Simulation summary

Task: estimate the DFT-PBE result for Al$_{2}$InN$_{3}$ (space group Cmc2$_{1}$) ((001) in-plane biaxial strain of +1.5%) (remark: without LO-TO splitting).
Answer: maximum zone-center phonon frequency (no LO-TO splitting) 671 cm^-1

Task: estimate the HSE06@PBE result for Sn2SiS4 (space group P21/c).
Answer: calculated band gap 2.52 eV
Measurements on it find a band gap of 2.0 eV (monoclinic).

Task: estimate the DFT-r2SCAN result for lead metastannate (PbSnO$_{3}$) (space group Pm-3m) (under 20 GPa pressure).
Answer: modulus of rigidity (Hill average) 119.5 GPa, isotropic Young's modulus in the Voigt–Reuss–Hill (VRH) scheme 310.7 GPa, C11 462.1 GPa, C12 157.8 GPa and C44 101.6 GPa

Q: What does DFT-PBE give for Y$_{3}$Sc$_{2}$GaN$_{6}$ (space group P3m1)?
A: The hole effective mass (harmonic mean over directions) is 0.516 m_0.